DFT results

Calculations on ordered RhAl1.5In1.5 (Pmc21) (at a pressure of 4 GPa) with PBEsol yield a volume of 17.4 Å³/atom.

With PET-MAD-S 1.6 (machine-learned potential), we obtain for NiCo2S4 (nickel cobalt sulfide) (Fd-3m) a volume of 14.3 Å³/atom.

With PBEsol, we obtain for the Ag-Cu-In compound Ag2CuIn4 (C2/m) a volume of 20.5 Å³/atom.

With PBEsol, we obtain for Ta5C3P2 (R-3m) (uniaxial [0001] strain of -1.5%) a volume of 12.6 Å³/atom.

Calculations on CrFe5Zn2 (I4/mmm) with r2SCAN (remark: doubtful: it relaxed to a cell whose proportions differ from the given one's by over 8%) yield a volume of 12.4 Å³/atom.

With vdW-DF3-opt1, we obtain for the Y-Ir-Pb compound Y4Ir7Pb6 (Im-3m) a volume of 20.3 Å³/atom.

Calculations on MgLa2FeO6 (magnesium lanthanum iron oxide) (C2/m) (at a pressure of 4 GPa) with r2SCAN (remark: doubtful: the cells may be in different spin or electronic states, so their differences needn't come from the stated change) yield a volume of 11.3 Å³/atom.

Calculations on LiVTe2 (lithium vanadium telluride) (P-6m2) with SevenNet-l3i5 (machine-learned potential) yield a volume of 23.9 Å³/atom.

Calculations on Li4BaGeSi2 (P4/mmm) with SevenNet-0 (machine-learned potential) (remark: doubtful: it relaxed to a cell whose proportions differ from the given one's by over 8%) yield a volume of 21.6 Å³/atom.

With PBEsol, we obtain for CaAg2Se4 (calcium silver selenide) (I41/a) (at a pressure of 1 GPa) a volume of 23.1 Å³/atom.

With PBEsol, we obtain for Hg5SnSe4Te2 (Pmm2) a volume of 25.3 Å³/atom.

With r2SCAN+rVV10, we obtain for ordered MoReS1.5Te2.5 (P3m1) (remark: doubtful) a volume of 22.6 Å³/atom.